Simulation summary

## rubidium lanthanum osmium oxide (Rb2LaOsO6) in Fm-3m, No. 225, (110) slab, 12.1 Å film
r2SCAN results
work function Φ: 3.66 eV

## scandium vanadium boride (ScV2B6) in P6/mmm, No. 191
MVS results
DOS within ~0.4 eV of EF: 0.323 states/eV per atom

## C2Sn5Pb in Pmm2
PET-OMat-S (machine-learned potential) results
shear modulus (VRH average): 14.05 GPa
polycrystalline Young's modulus (Hill): 38.45 GPa
highest zone-center phonon frequency of the computed cell: 552.7 1/cm
νH: 0.368
polycrystalline P-wave velocity: 3.205 km/s
polycrystalline transverse sound velocity: 1.465 km/s

## Sr5MgIn4 in P4/mmm, (110) surface, 5.7 Å film
HSE06 results
DOS within ~0.2 eV of EF: 0.646 states/eV per atom

## tantalum iridium oxide (TaIrO4) in C2/m, No. 12, (100) slab, 11.9 Å film
sX-LDA results
E_vac − E_CBM: 5.56 eV

## Cd4SSeTe2 in Amm2, No. 38
DD-r2SCANH results
calculated widest DOS gap near the Fermi level EF: 1.600 eV
calculated energy gap between occupied and unoccupied states: 1.600 eV

## Ta-Cu-Ga compound Ta4CuGa in I422, No. 97, V_Ta (q = 0) defect, 24-atom cell
r2SCAN+SOC results
DOS within ~0.4 eV of EF: 0.744 states/eV per atom

## SrRh2As2 in I4/mmm, (100) surface, 6.0 Å film
SevenNet-0 (machine-learned potential) results
γ_surf: 0.92 J/m²

## Mo-Ni compound MoNi8 in I4/mmm, No. 139, (100) slab, 7.4 Å film
PBEsol results
work function Φ: 4.90 eV

## CoRhAs2S2 in P21
HLE17 results
remark: doubtful
electron effective mass m*: 2.35 m0

## BaMgS2O8 in R-3, No. 148, vanadium atom occupying a S lattice site, 25% V
DD-r2SCANH results
calculated widest DOS gap near the Fermi level EF: 3.680 eV
calculated energy gap between occupied and unoccupied states: 1.357 eV
M_tot per cell: 1 μB
maximum local spin moment: 0.400 μB

## K2LiAlH6 in Fm-3m, Sr substituting for K, 1 in 8
HSE06 results
remark: doubtful: it includes the strain energy of another functional's geometry
energy of substitution: 0.35 eV

## double perovskite Ba2CdTeO6(110) slab, 8.8 Å film
PBEsol results
E_vac − E_CBM: 4.90 eV

## SnPt2S2Se4 in P3m1, No. 156, V_Se (q = 0) defect (site 2 of 4), 36-atom cell, from the pure elements
HSE06+D3(BJ) results
remark: doubtful: it includes the strain energy of another functional's geometry
defect formation energy: 2.72 eV

## Co2PtNi3Al6 in P2/m, (100) surface, 12.2 Å film
AM05 results
net magnetic moment μ: 0.00 μB/atom

## In3AlAs2Sb2 in Cm, Si substituting for Sb (site 1 of 4), 1 in 8
r2SCAN results
energy of substitution: 1.21 eV